{"compound": "rhombohedral Bi(011̄2)/orthorhombic P(010) interface", "method": "r2SCAN+rVV10", "remark": "this method failed a lab check: work of separation", "ideal work of separation [J/m2]": 0.448}
{"compound": "GaAs0.6875P0.1875Sb0.125/Ge on Ge(110)", "method": "HSE06 with spin–orbit coupling", "band offset VBM(GaAs₀.₆₈₇₅P₀.₁₈₇₅Sb₀.₁₂₅) − VBM(Ge) [eV]": -0.459, "theoretical energy gap of GaAs₀.₆₈₇₅P₀.₁₈₇₅Sb₀.₁₂₅ [eV]": 1.25, "theoretical energy gap of Ge [eV]": 0.716}
{"compound": "R-3m KBiS2(10-14) on Fd-3m Si(100)", "method": "r2SCAN+rVV10 with HSE06 band edges", "band offset VBM(KBiS₂) − VBM(Si) [eV]": -0.932, "band offset CBM(KBiS₂) − CBM(Si) [eV]": -0.355}
{"compound": "junction between KTaₓNb₁₋ₓO₃ (x = 0.25) and Ba₀.₅Ca₀.₅Zr₀.₂₅Hf₀.₇₅O₃ (substrate: SrZr₀.₇₅Sn₀.₂₅O₃(001))", "method": "a dielectric-dependent hybrid with spin–orbit coupling", "band offset VBM(KTa₀.₂₅Nb₀.₇₅O₃) − VBM(Ba₀.₅Ca₀.₅Zr₀.₂₅Hf₀.₇₅O₃) [eV]": 0.602, "theoretical energy gap of KTa₀.₂₅Nb₀.₇₅O₃ [eV]": 2.83, "theoretical energy gap of Ba₀.₅Ca₀.₅Zr₀.₂₅Hf₀.₇₅O₃ [eV]": 5.91}
{"compound": "Fd-3m C(111) on P63/mmc BaAgP(11-20), fit 3", "method": "r2SCAN+rVV10 with HSE06 band edges", "band offset VBM(C) − VBM(BaAgP) [eV]": -0.747, "band offset CBM(C) − CBM(BaAgP) [eV]": 3.82}
{"compound": "1L-MoₓW₁₋ₓS₂ (x = 0.25)/1L-WTe₂", "method": "HSE06 with r2SCAN's spin-orbit shift", "theoretical energy gap of WTe₂ [eV]": 1.14, "theoretical energy gap of Mo₀.₂₅W₀.₇₅S₂ [eV]": 2.05}
{"compound": "Ga3AlN4", "space_group": "Pm", "method": "r2SCAN+rVV10", "modulus of elasticity in shear [GPa]": 118, "Young's modulus of elasticity [GPa]": 296}
{"compound": "Cm AlGa3N4(010) [wurtzite (11-20)] on Pnnm RuSb2(010)", "method": "r2SCAN+rVV10", "ideal work of separation [J/m2]": 0.956, "shortest distance across the interface [angstrom]": 2.10, "interface dipole [eV]": -0.245}
{"compound": "P21/m ZrTe3(001) on Pm-3m SrTiO3(100)", "method": "r2SCAN+rVV10", "shortest distance across the interface [angstrom]": 3.22, "interface dipole [eV]": -0.467}
{"compound": "I-42d AgInS2(110) on Pm-3m BaSnO3(110)", "method": "r2SCAN+rVV10", "ideal work of separation [J/m2]": 1.47, "shortest distance across the interface [angstrom]": 2.19, "interface dipole [eV]": 0.708}
{"compound": "hexagonal LaSeF(0001) on a hexagonal MoSe₂(0001) substrate", "method": "r2SCAN+rVV10 with HSE06 band edges", "band offset VBM(LaSeF) − VBM(MoSe₂) [eV]": -1.48, "band offset CBM(LaSeF) − CBM(MoSe₂) [eV]": -0.432}
{"compound": "face-centered cubic Al(110)/β-Li₃Sb(110) interface", "method": "r2SCAN+rVV10", "remark": "this method failed a lab check: work of separation", "ideal work of separation [J/m2]": 0.920}
{"compound": "tetragonal Ta₂B(001)/orthorhombic Sr₃Sn₂O₇(100) interface", "method": "r2SCAN+rVV10", "remark": "this method failed a lab check: work of separation", "ideal work of separation [J/m2]": 1.27}
{"compound": "I41/amd Sn(100) on Ibam Ba2ZnAs2(110), fit 2", "method": "r2SCAN+rVV10 with HSE06 band edges", "remark": "this method failed a lab check: a barrier's change between two metals on one substrate", "ΦBn [eV]": 0.723, "ΦBp [eV]": 0.394}
{"compound": "ferroelectric Bi₂Nb₂O₉Sr", "method": "HSE", "theoretical min. direct gap [eV]": 3.64, "theoretical electronic band gap Eg with SOC included [eV]": 3.67, "experiment": "band gap 3.43 eV (orthorhombic)"}
{"compound": "cubic K₂Se(110) on a cubic GaP(110) substrate", "method": "r2SCAN+rVV10 with HSE06 band edges", "band offset VBM(K₂Se) − VBM(GaP) [eV]": -1.30, "band offset CBM(K₂Se) − CBM(GaP) [eV]": -0.548}
{"compound": "Fd-3m C(100) on Fm-3m KCl(100), fit 3", "method": "r2SCAN+rVV10", "ideal work of separation [J/m2]": 0.330, "shortest distance across the interface [angstrom]": 3.09}
{"compound": "Fd-3m CoAl2O4(110) on P42/mnm SnO2(100)", "method": "r2SCAN+rVV10", "ideal work of separation [J/m2]": 2.16, "shortest distance across the interface [angstrom]": 1.77, "interface dipole [eV]": -0.252}
{"compound": "CuSc₂Se₄", "space_group": "Fd3̄m", "method": "TASK", "theoretical energy gap [eV]": 0.00}
{"compound": "hexagonal MgTe(101̄0) on a hexagonal MoSe₂(0001) substrate, fit 2", "method": "r2SCAN+rVV10 with HSE06 band edges", "band offset VBM(MgTe) − VBM(MoSe₂) [eV]": -0.428, "band offset CBM(MgTe) − CBM(MoSe₂) [eV]": 1.28}
{"compound": "junction between InₓGa₁₋ₓAs (x = 0.375) and InₓGa₁₋ₓAs (x = 0.1875) (substrate: In₀.₁₈₇₅Ga₀.₈₁₂₅As(001))", "method": "HSE06 with spin–orbit coupling", "band offset CBM(In₀.₁₈₇₅Ga₀.₈₁₂₅As) − CBM(In₀.₃₇₅Ga₀.₆₂₅As) [eV]": 0.123, "band offset VBM(In₀.₃₇₅Ga₀.₆₂₅As) − VBM(In₀.₁₈₇₅Ga₀.₈₁₂₅As) [eV]": 0.0759, "theoretical energy gap of In₀.₃₇₅Ga₀.₆₂₅As [eV]": 0.781, "theoretical energy gap of In₀.₁₈₇₅Ga₀.₈₁₂₅As [eV]": 0.981}
{"compound": "α-CaF₂(110)/cubic Cu₃VS₄(110) interface", "method": "r2SCAN+rVV10", "ideal work of separation [J/m2]": 0.600, "shortest distance across the interface [angstrom]": 1.95, "interface dipole [eV]": -1.29}
{"compound": "orthorhombic Ni₂Si(001)/pyroxene-type BiGaO₃(001) interface", "method": "r2SCAN+rVV10 with HSE06 band edges", "remark": "this method failed a lab check: a barrier's change between two metals on one substrate", "ΦBn [eV]": 0.0456, "ΦBp [eV]": 2.90}
{"compound": "rhombohedral AgInO₂(011̄2) on a tetragonal GeO₂(100) substrate", "method": "r2SCAN+rVV10 with HSE06 band edges", "band offset VBM(AgInO₂) − VBM(GeO₂) [eV]": 1.66, "band offset CBM(AgInO₂) − CBM(GeO₂) [eV]": -0.470}
{"compound": "BaO-ended BaZrO₃(001)–CuPd(110) interface", "method": "r2SCAN+rVV10", "equilibrium interface separation deq [angstrom]": 2.42}
{"compound": "orthorhombic LaInO₃(001)/cuprite Cu₂O(110) interface", "method": "r2SCAN+rVV10", "ideal work of separation [J/m2]": 1.45, "shortest distance across the interface [angstrom]": 1.84, "interface dipole [eV]": -1.16}
{"compound": "P63/mmc Zn(10-10) on Pca21 HfO2(110)", "method": "r2SCAN+rVV10", "shortest distance across the interface [angstrom]": 1.97, "interface dipole [eV]": 1.23}
{"compound": "orthorhombic Ca₂Si(100)/tetragonal SnO₂(110) interface", "method": "r2SCAN+rVV10", "ideal work of separation [J/m2]": 1.83, "shortest distance across the interface [angstrom]": 2.22, "interface dipole [eV]": -3.27}
{"compound": "sulvanite-type Cu₃VSe₄(110) on a SiC(110) (F4̄3m) substrate", "method": "r2SCAN+rVV10 with HSE06 band edges", "band offset VBM(Cu₃VSe₄) − VBM(SiC) [eV]": 0.760, "band offset CBM(Cu₃VSe₄) − CBM(SiC) [eV]": 0.233}
{"compound": "monoclinic Pt₃Si(101̄)/cubic MgAl₂O₄(110) interface", "method": "r2SCAN+rVV10", "remark": "this method failed a lab check: work of separation", "ideal work of separation [J/m2]": 1.58}
{"compound": "β-GaO(OH)", "space_group": "Pmn21", "method": "r²SCAN", "calculated density [g/cm^3]": 5.41, "E_compound − E_competing phases [meV atom⁻¹]": 14, "cohesive energy of the solid [eV/atom]": 4.42, "experiment": "GaO(OH) (phase not stated): density 5.23 g/cm³ (orthorhombic)"}
{"compound": "junction between AlₓGa₁₋ₓAs (x = 0.3125) and In₀.₀₆₂₅Ga₀.₉₃₇₅As₀.₇₅P₀.₂₅ (substrate: GaAs(110))", "method": "HSE06 with spin–orbit coupling", "band offset CBM(In₀.₀₆₂₅Ga₀.₉₃₇₅As₀.₇₅P₀.₂₅) − CBM(Al₀.₃₁₂₅Ga₀.₆₈₇₅As) [eV]": -0.212, "band offset VBM(Al₀.₃₁₂₅Ga₀.₆₈₇₅As) − VBM(In₀.₀₆₂₅Ga₀.₉₃₇₅As₀.₇₅P₀.₂₅) [eV]": -0.0926, "theoretical energy gap of Al₀.₃₁₂₅Ga₀.₆₈₇₅As [eV]": 1.72, "theoretical energy gap of In₀.₀₆₂₅Ga₀.₉₃₇₅As₀.₇₅P₀.₂₅ [eV]": 1.41}